Simulation summary

## GaN (gallium nitride), vacancy-F pair (v_Ga–F_N), charge +2, spin 3/2, about Cs symmetry, nucleus: Ga with 4 N at 1.93 to 1.94 Å, 1.93 Å from the atom with the most spin, mean of 2 alike, the lower in isotropic coupling's size of 2 such
PBEsol on HSE06 geometries results
remark: a state with opposed spins is lower; the ground state is unsure; the isotropic part lacks core polarization
isotropic ⁶⁹Ga hyperfine coupling a: -31.2 MHz
axial ⁶⁹Ga hyperfine coupling b (A∥ = a + 2b): -0.77 MHz